Calculations on Bi14PdBr16 in P-1 with r2SCAN+rVV10 yield a bulk modulus K of 19 GPa.